Calculated properties

[GGA-PBEsol] hexagonal HfTa2AlC2 (P6_3/mmc): elastic constant C33 = 359.3 GPa, elastic constant C44 = 172.0 GPa, Poisson's ratio (Hill average) = 0.217
[r2SCAN meta-GGA] PtCoNi2Si2 (P4mm): elastic constant C33 = 396.5 GPa, elastic constant C44 = 74.54 GPa, Poisson's ratio (Hill average) = 0.352, longitudinal speed of sound in a polycrystal = 5.702 km/s, transverse speed of sound in a polycrystal = 2.727 km/s, elastic Debye temperature = 400.2 K